Simulation summary

| Formula | Symmetry | System | Method | DOS near E_F (about ±0.4 eV) [states/eV per atom] |
|---|---|---|---|---|
| SnSi6C2Ge5 | P1 | As substituting for Ge (site 1 of 5), 1 in 10 | r²SCAN | 0.130 |